First-principles data

Mo(NH3)P* → MoP* + NH3* on the Mo/N-terminated β-Mo2N(001) surface was studied in rev-vdW-DF2, where its stretched Mo-N bond length in the TS geometry (bond breaking) equals 2.67 Å, its imaginary frequency of the transition state (magnitude, rigid slab) equals 149 1/cm, its net Bader charge on the adsorbate in the activated complex equals -0.28 e and its zero-point energy contribution to the forward activation barrier equals -0.04 eV.